Simulation summary

Crystal, Space group, System, Theory, Remark, Result
CrB-type ScSi, -, "Ta dopant on a Sc site, 1 in 14", DFT-PBEsol, -, substitution energy 0.85 eV
Cu5Sb, #12, "(0 1 0) face, 7.5 Å film", EV93, doubtful, density of states within about 0.2 eV of the Fermi level 0.216 states/eV per atom